Computed values

Crystal	Symmetry	System	Theory	Solution energy of O on the N site [eV]	Enthalpy of solution of O substituting for N at the solubility limit [eV]	ΔV per O-for-N substitution [Å3]
YHfN₂	R3̄m	dilute O impurity	r²SCAN	-6.02	0.07	-1.6
Sc₃Ti₃N₅	Pmmm	dilute O impurity	r²SCAN	-6.40	0.11	-1.1